{"compound": "cubic gallium arsenide", "system": "defect pair of As on the Ga site and Mg replacing Ga, defect charge of +1", "method": "DFT-r2SCAN", "Bader charge of As (one atom 4.3 Å from the defect's centre, the higher in value of 2 sorts there) [e]": -0.43, "Bader charge of Ga (mean over 4 atoms 5.3 Å from the defect's centre) [e]": 0.67, "Bader charge of Ga (one atom 6.0 Å from the defect's centre) [e]": 0.67}
{"compound": "CuAu-type In0.5Ga0.5As", "system": "Ag replacing Ga, ordered model with indium and gallium on alternate (001) planes (actual alloy mostly disordered), defect charge 0", "method": "DFT-r2SCAN", "remark": "the ground state's spin is unsure", "Bader charge of As (mean over 3 atoms 2.6 Å from the defect's centre, the lower in value of 2 sorts there) [e]": -0.58, "Bader charge of As (one atom 2.6 Å from the defect's centre, the higher in value of 2 sorts there) [e]": -0.54, "Bader charge of In (mean over 6 atoms 4.1 Å from the defect's centre) [e]": 0.70, "Bader charge of In (mean over 2 atoms 4.2 Å from the defect's centre) [e]": 0.70, "Bader charge of Ga (one atom 4.2 Å from the defect's centre) [e]": 0.67, "Bader charge of Ga (mean over 3 atoms 4.3 Å from the defect's centre) [e]": 0.67}